First-principles data

Within r2SCAN+rVV10, the reaction Ru(tmm)(CO)3 → C7H5O3Ru* + H* (by C-H scission; Ru(tmm)(CO)3 = tricarbonyl(trimethylenemethane)ruthenium) at a full inhibitor layer of bis(dimethylamino)dimethylsilane (bound by SiMe2(NMe2)2 → SiC6H17N2* + ½ H2; 0.7 per nm²) on clean Co(0001) (supercell area of 1.47 nm²) is found to have a reacting C-H distance at the transition state of 1.72 Å, a reacting H-Co distance at the transition state of 1.52 Å and a reacting C-Co distance at the transition state of 1.92 Å. Within r²SCAN, Sn on Si's site in HfSiO4 (space group I41/amd) is found to have a d_min(Sn–O), q = 0 of 1.89 Å, a displacement of Sn from the lattice site in charge state 0 of 0.00 Å, a d_min(Sn–O), q = -2 of 2.06 Å and a displacement of Sn from the lattice site in charge state -2 of 0.63 Å. Within LDA, Pca2₁ Hf0.5Zr0.5O2 with 18.8% Yb on cation sites, compensated by vacancies on 4.69% of O sites (no applied stress, random alloy modelled by one Hf13Zr13Yb6O61 SQS, single-domain, axis convention: 1 the longest axis, 3 parallel to P on the fluorite-referenced branch) (remark: not checked against measurements; the polar phase is strongly distorted) is found to have a 33 component of the piezoelectric stress tensor e of -0.44 C m⁻², a 31 component of the piezoelectric stress tensor e of 1.44 C m⁻², a 32 component of the piezoelectric stress tensor e of -0.56 C m⁻², a 15 component of the piezoelectric stress tensor e of 0.33 C m⁻² and a 24 component of the piezoelectric stress tensor e of 0.97 C m⁻². Within r2SCAN on r2SCAN+rVV10 geometries, a free-standing (010) film of 4 cation layers cut from polar orthorhombic (Pca21) ZrO2 (polar axis c, with 2 × (O replaced by 2 F) on each face per 27 Å² cell) (remark: not checked against measurements) is found to have a total energy of the corresponding bulk phase relative to the bulk m-phase (P21/c) of 50.0 meV per cation. Within rev-vdW-DF2, the reaction Ti(N(CH3)2)3(NH2)(Cp)* + H* → Ti(N(CH3)2)2(NH2)(Cp)* + HN(CH3)2* on N/Ti-terminated TiN(100) (remark: this method missed its lab check; the saddle is only one stage's, and another may be higher; DFT didn't follow the whole path) is found to have an activation barrier from reactants adsorbed at infinite separation of 0.85 eV. Within vdW-DF2, AlMe2Cl adsorbed on Cu(100), with half a layer of Cl in fourfold hollows (c(2×2)) (coverage 0.99 per nm², intact) (remark: not checked against measurements; may include a relaxation of the slab itself) is found to have a ΔE_ads relative to ½ [Al(CH3)2Cl]2(g) of 0.02 eV. the P21/c monoclinic phase of HfO2 with Y dopants at 6.25% of cation sites and charge-neutralizing O vacancies at 1.56% of sites (coherent with the (001) plane of the polar phase at +3% biaxial strain, in its own most stable orientation, one SQS supercell (Hf30Y2O63)) was studied in r2SCAN+rVV10, where its average effective coordination number of Y equals 6.3, its average bond length of Y equals 2.241 Å, its average effective coordination number of Hf equals 6.6, its average bond length of Hf equals 2.129 Å, its average effective coordination number of O equals 3.4 and its average bond length of O equals 2.136 Å. Within RPBE//rev-vdW-DF2, CH3CH2CH3 on Al-terminated Al3Ta(110) (remark: the same calculation in rev-vdW-DF2 missed its lab check) is found to have an Ead (negative = bound) of 0.12 eV and a formation energy relative to CH4(g) and H2(g) of 1.72 eV. SiH2 adsorbed on Ru(0001) was studied in rev-vdW-DF2, where its d_min(Si–Ru), adsorbate Si to surface Ru equals 2.38 Å, its d_min(H–Ru), adsorbate H to surface Ru equals 1.69 Å and its r_max(Si–H), adsorbate-internal bonds equals 1.88 Å. A surface Mo atom (bonded to 10 Mo, and to C and Co of the adsorbate; 0.1 Å above the adsorbate-free surface's top heavy atom; one of 2 alike) beside intact adsorbed CoCp(CO)2 on bare Mo(110) (coverage 0.89 per nm²) was studied in r2SCAN+rVV10, where its length of the shortest molybdenum–molybdenum bond equals 2.70 Å, its maximum Mo–Mo bond length equals 3.21 Å, its interatomic distance of the Mo-C bond (substrate to adsorbate) equals 2.33 Å and its interatomic distance of the Mo-Co bond (substrate to adsorbate) equals 2.78 Å. A native O interstitial in monoclinic HfO2 (space group P2_1/c, monoclinic) (total magnetic moment 0 μB for q = 0 and 1 μB for q = -1) was studied in r²SCAN (remark: a lower electronic state was found; one charge is never the lowest (negative U); from an extrapolated curve; such values missed their lab check), where its ΔE_rel at q = -1, initial geometry q = 0 equals 3.34 eV. Within PBEsol, O in an interstitial position in Rh (space group Fm-3m, cubic) (lowest-energy structure on the migration pathway) (remark: this method missed its lab check) is found to have a relaxation volume ΔV_rel of 11.4 Å^3.